First-principles data

* B2 HgTe: r²SCAN+rVV10 crystallographic density D_x 10.27 g/cm^3, formation energy with respect to competing phases 409 meV atom⁻¹, cohesive energy of the solid 1.38 eV/atom, N(E_F) 0.73 per eV per atom; vs lab value: HgTe (F-43m): cohesive energy = 71.7 kcal/mol; HgTe (coloradoite, F-43m): density = 8.04 g/cm³
* GeSi (space group P6₃mc): r²SCAN+rVV10 crystallographic density D_x 3.96 g/cm^3, formation energy with respect to competing phases 19 meV atom⁻¹, cohesive energy of the solid 4.42 eV/atom
* CaIn₂N₂ (space group P6₃/mmc): r²SCAN crystallographic density D_x 6.07 g/cm^3, formation energy with respect to competing phases -121 meV atom⁻¹
* AuH₂Rb (space group I4/mcm): r²SCAN crystallographic density D_x 6.06 g/cm^3, formation energy with respect to competing phases -50 meV atom⁻¹, cohesive energy of the solid 2.52 eV/atom